Bi_{Te} (next to 1 Ti and 2 Zr) in a sheet of Zr₃TiTe₈ (1 of 24 replaced) was studied in r2SCAN, where its unit-cell edge length a equals 7.930 angstrom, its thickness between the outermost atoms equals 3.701 angstrom, its average distance from the dopant site to its 3 nearest neighbors equals 2.964 angstrom and its relative change in area per atom equals -0.360 %.
Ag2Cr2SiS6 (C2/m) was studied in PET-OMat-S (machine-learned potential) (remark: not the ground state), where its bulk modulus K equals 55 GPa.
The (100) surface of IrNi5 (C2/m) (15.0 Å film) was studied in HSE06 (remark: doubtful: the cells may be in different spin or electronic states, so their differences needn't come from the stated change), where its density of states within about 0.2 eV of the Fermi energy equals 0.188 states/eV per atom, its spin polarization near E_F equals 21.79 % and its maximum local spin moment equals 1.246 Bohr magnetons.
Hg_{In} (site 3 of 7) in monoclinic In₇P₄As₃ (Cm, monoclinic) (4.76% Hg-doped) was studied in HSE06, where its calculated maximum gap around the Fermi energy equals 0.781 eV and its calculated energy gap between occupied and unoccupied states equals 0.000 eV.
Within PBEsol, tetragonal YVGe (P4/nmm, tetragonal) is found to have a spin polarization near E_F of 5.06 % and a maximum local spin moment of 0.166 Bohr magnetons.
A neutral Ti vacancy (site 2 of 3) in MgTi5 (P-6m2) (24-atom cell, Ti-rich) was studied in r2SCAN+rVV10 (remark: doubtful: it includes the strain energy of another functional's geometry), where its formation enthalpy equals 2.66 eV.
tetragonal MnPd₂Ga (I4/mmm, tetragonal) was studied in r2SCAN, where its total magnetic moment per atom equals 1.09 μB per atom.
Within optB88-vdW+U, Pb_{Bi} in monoclinic MnBiSe₂I (C2/m, monoclinic) (1 of 6 replaced) (remark: not the ground state) is found to have a net magnetic moment of the simulation cell (spin only) of 29 Bohr magnetons and a maximum local spin moment of 4.534 Bohr magnetons.
O_{N} (site 2 of 6) in trigonal ScGaAl₄N₆ (P3m1, trigonal) (1 of 24 replaced) was studied in PBEsol (remark: doubtful: the moment doesn't fit the electron count, so bands are partly filled on this k-mesh), where its net magnetic moment of the simulation cell (spin only) equals 0.875 Bohr magnetons and its maximum local spin moment equals 0.140 Bohr magnetons.
Within r2SCAN, N substituting for C (site 5 of 5) in WTi2Si2C5 (R3m) (5% N) (remark: doubtful: a reported test of magnetic order or of stability may not show what is said of it) is found to have a density of states within about 0.4 eV of the Fermi energy of 0.177 states/eV per atom.
monoclinic HfZrTaTe₆ (Cm, monoclinic) was studied in SCAN+rVV10 (remark: doubtful: it includes the strain energy of another functional's geometry), where its enthalpy of formation equals -0.67 eV atom⁻¹.
Within HSE06, a (100)-oriented surface of tetragonal Ga₂Al₃Sb₅ (I4̄m2, tetragonal) (film 6.5 angstroms in thickness) is found to have a valence band maximum below the vacuum level of 5.17 eV.